Simulation summary

DD-PBE0 on HSE06 geometries run on 4H-silicon carbide, Al at the Si position, 4H polytype, charge 0, spin 1/2, on the hexagonal site of Si, about C1 symmetry, nucleus: C with 4 Si at 1.89 to 1.90 Å, 6.07 Å from the atom with the most spin (remark: the cell is far too small for this state; sensitive to the k-mesh; rough, as it's sensitive to the k-mesh) finished: isotropic ¹³C hyperfine coupling constant = 2.91 MHz, dipolar ¹³C hyperfine coupling constant T (A∥ = a_iso + 2T) = 4.86 MHz